Computed values

Crystal; Space group; Case; Method; Result; expt.
SnTe2; Fd-3m; +3% biaxial strain in the (001) plane; LDA; "density 6.844 g/cm3; average nearest-neighbor distance 2.945 Å; distance from tellurium to the closest atom in its first coordination shell 2.945 Å; longest Te bond length in the first coordination shell 2.969 Å; out-of-plane strain normal to (001) -3.605 %"; -
scandium indium gallium nitride (ScInGaN3); C2/m, no. 12; -; LDA; "density 6.925 g/cm3; average nearest-neighbor distance 2.130 Å; lattice parameter a 13.50 Å; b 3.165 Å; c-axis lattice parameter 6.252 Å; conventional unit-cell parameter β 102.9 °"; -
Mn2NH; R-3m, no. 166; -; PBE; "density 6.798 g/cm3; average nearest-neighbor distance 1.966 Å; lattice parameter a 2.779 Å; c-axis lattice parameter 13.69 Å; average distance from the H site to its 6 nearest neighbors 1.974 Å"; -
tin arsenide (Sn3As4); P6_3/m, no. 176; -; PBE; "density 4.623 g/cm3; average nearest-neighbor distance 2.675 Å; lattice parameter a 11.21 Å; c-axis lattice parameter 4.331 Å; average distance from the As site to its 3 nearest neighbors 2.689 Å"; -
TiCoGeSi3; C2; -; PBE; "density 5.357 g/cm3; average nearest-neighbor distance 2.538 Å; lattice parameter a 4.684 Å; b 8.059 Å; c-axis lattice parameter 4.922 Å; conventional unit-cell parameter β 118.4 °"; -
potassium metaniobate; Pm-3m, no. 221; +2.25% isotropic strain within the (001) plane; PBEsol; "density 4.554 g/cm3; average nearest-neighbor distance 2.173 Å; distance from potassium to the closest atom in its first coordination shell 2.839 Å; longest K bond length in the first coordination shell 2.881 Å; out-of-plane strain normal to (001) -0.771 %"; unstrained KNbO3 (cubic perovskite, Pm-3m): density = 4.634 g/cm³ (calculated from crystal structure)
GeSiC2; R3m; -; PBEsol; "density 4.667 g/cm3; average nearest-neighbor distance 1.904 Å; lattice parameter a 3.154 Å; c-axis lattice parameter 15.46 Å; average distance from the Ge site to its 4 nearest neighbors 1.957 Å"; -
Au2BrI; R3m, no. 160; -; PBEsol; "density 8.048 g/cm3; c-axis lattice parameter 21.87 Å; average distance from the Au site to its 4 nearest neighbors 2.721 Å"; -
intermetallic ScTi6Ta; P-6m2, no. 187; -; PBEsol; "density 6.091 g/cm3; average nearest-neighbor distance 2.866 Å; lattice parameter a 5.885 Å; c-axis lattice parameter 4.664 Å; average distance from the Ta site to its 12 nearest neighbors 2.913 Å"; -
PtNi5Si3; Amm2; -; PBEsol; "density 9.145 g/cm3; average nearest-neighbor distance 2.285 Å; lattice parameter a 3.073 Å; b 10.72 Å; c-axis lattice parameter 6.317 Å; d_avg (Ni site to first-shell neighbours) 2.501 Å"; -
intermetallic Fe2Co3Pt3; R-3m, no. 166; -; PBEsol; "density 14.34 g/cm3; average nearest-neighbor distance 2.427 Å; lattice parameter a 4.157 Å; c-axis lattice parameter 20.29 Å; average distance from the Pt site to its 14 nearest neighbors 2.710 Å"; -
Ge2Sc2STe4; Cm, no. 8; -; PBE; "density 5.174 g/cm3; average nearest-neighbor distance 2.750 Å; lattice parameter a 13.04 Å; b 5.854 Å; c-axis lattice parameter 9.109 Å; conventional unit-cell parameter β 134.1 °"; -
KHTa2O6; R3, no. 146; -; PBE; "density 5.560 g/cm3; average nearest-neighbor distance 1.879 Å; lattice parameter a 5.194 Å; c-axis lattice parameter 19.10 Å; average distance from the K site to its 3 nearest neighbors 2.711 Å"; -
InBN2; P3m1; -; r²SCAN+rVV10; "density 4.923 g/cm3; average nearest-neighbor distance 1.885 Å; lattice parameter a 2.694 Å; c-axis lattice parameter 8.245 Å; average distance from the In site to its 3 nearest neighbors 2.215 Å"; -
cadmium copper tungsten oxide (CdCuW2O8); P2, no. 3; -; PBEsol; "density 7.957 g/cm3; average nearest-neighbor distance 1.889 Å; lattice parameter a 4.802 Å; b 5.876 Å; c-axis lattice parameter 4.972 Å; conventional unit-cell parameter β 92.22 °"; -
cubic perovskite CsCaF3; Pm-3m; -; PBE; "density 3.966 g/cm3; average nearest-neighbor distance 2.482 Å; lattice parameter a 4.583 Å; average distance from the Ca site to its 6 nearest neighbors 2.292 Å"; a = 4.522 Å (perovskite, cubic or pseudocubic cell)